non-spin-polarized r²SCAN+rVV10//rev-vdW-DF2 in VASP run on reaction AlHCl* → AlH* + Cl* on η2-CuAl(001) (remark: the same calculation in rev-vdW-DF2 missed its lab check; these minima needn't be the lowest) finished: forward activation energy from the local minimum immediately preceding the transition state = 0.455 eV, activation energy for the back reaction from the local minimum just after the saddle point = 0.356 eV